With r2SCAN, we obtain for TiGa2F8 (space group C2/m) a mean atomic volume of 13.3 Å3/atom.

With r2SCAN, we obtain for ordered La2Br2.5Cl0.5(010) (space group #12) (6.0 Å film) a calculated electronic band gap of 0.00 eV.

With rVV10, we obtain for the Cu_i⁰ defect in B2F8V (space group #12) (33-atom cell, from the pure elements) a defect formation energy of 3.32 eV.

Calculations on the Hf_Zr defect (11-fold site) in AuBi2Zr6 (space group #157) (1 in 18) with AM05 yield a near-Fermi-level density of states (DOS, window half-width ≈ 0.4 eV) of 0.755 states/eV per atom.